First-principles data

Calculations on a surface As atom (bonded to 3 In, and to Zn of the adsorbate; 0.3 Å below the adsorbate-free surface's top heavy atom) beside the adsorbed product of the step ZnEt2 → ZnEt* + Et* on pristine InAs (110) facet (adsorbed at an areal density of 0.64/nm²) with HSE06 ΔSCF on r²SCAN+rVV10 geometries (remark: its lab check passed, but had no case like this; the product may have lower forms) yield an EB(As 3d5/2) − EB(substrate As 3d5/2) of 0.12 eV. Calculations on the gas-phase oxidative addition IrCp + HI → IrHCpI with CCSD(T)//ωB97X-D3(BJ) (remark: the same calculation in ωB97M-V missed its lab check on transition metals' reaction enthalpies; strong spin-orbit coupling is left out) yield an enthalpy change of the reaction at 298 K of -399.7 kJ/mol.